{"compound": "CaMgCu2As2", "space_group": "P-3m1", "method": "HSE06", "calculated direct band gap [eV]": 0.87}
{"compound": "tetragonal TeClF3", "space_group": "P41", "method": "HSE06", "calculated direct band gap [eV]": 5.32}
{"compound": "monoclinic yttrium ruthenium oxide YRuO4", "space_group": "P2/c", "method": "HSE06", "calculated direct band gap [eV]": 2.55}
{"compound": "monoclinic VN2O7", "space_group": "P21/c", "method": "r2SCAN+U+rVV10", "calculated direct band gap [eV]": 1.19}
{"compound": "orthorhombic CsFeSiO4", "space_group": "Imm2", "method": "HSE06", "calculated direct band gap [eV]": 4.86}
{"compound": "orthorhombic Mn3Se2S", "space_group": "Cmc21", "method": "r2SCAN+rVV10", "calculated direct band gap [eV]": 2.39}
{"compound": "rhombohedral lanthanum actinium copper oxide LaAcCu2O6", "space_group": "R32", "method": "r2SCAN+U", "calculated direct band gap [eV]": 1.12}
{"compound": "Cu2TaIr3S8", "space_group": "I-42m", "method": "HSE06", "calculated direct band gap [eV]": 1.96, "bandgap calculated with spin–orbit coupling (SOC) [eV]": 1.85, "density ρ [g/cm3]": 7.81, "energy above the convex hull of competing phases [meV per atom]": -31}